At the scalar-relativistic r2SCAN level, an isolated La⁰–Lu⁰ atom pair (lowest electronic state found, classical scattering by the repulsive part of the potential, Lu striking La at rest, by laboratory energy) (remark: not checked against measurements) shows a nuclear stopping cross section at 226 eV of 621 eV Å², a nuclear stopping cross section at 678 eV of 1210 eV Å², a nuclear stopping cross section at 2260 eV of 2330 eV Å² and a nuclear stopping cross section at 6779 eV of 3960 eV Å². At the scalar-relativistic r2SCAN level, an isolated pair of neutral Y and In atoms (lowest electronic state found, classical scattering by the repulsive part of the potential, In striking Y at rest, by laboratory energy) (remark: not checked against measurements) shows a nuclear stopping cross section at 229 eV of 593 eV Å², a nuclear stopping cross section at 687 eV of 1100 eV Å², a nuclear stopping cross section at 2291 eV of 2060 eV Å² and a nuclear stopping cross section at 6874 eV of 3270 eV Å². According to scalar-relativistic r2SCAN, an isolated O⁰–Re⁰ atom pair (lowest electronic state found, classical scattering by the repulsive part of the potential, O striking Re at rest, by laboratory energy) (remark: not checked against measurements) has a nuclear stopping cross section at 109 eV of 43.0 eV Å², a nuclear stopping cross section at 326 eV of 82.0 eV Å², a nuclear stopping cross section at 1086 eV of 146 eV Å² and a nuclear stopping cross section at 3258 eV of 214 eV Å². According to scalar-relativistic r2SCAN, an isolated F⁰–Sn⁰ atom pair (lowest electronic state found, classical scattering by the repulsive part of the potential, F striking Sn at rest, by laboratory energy) (remark: not checked against measurements) has a nuclear stopping cross section at 116 eV of 89.1 eV Å², a nuclear stopping cross section at 348 eV of 159 eV Å², a nuclear stopping cross section at 1160 eV of 261 eV Å² and a nuclear stopping cross section at 3480 eV of 363 eV Å².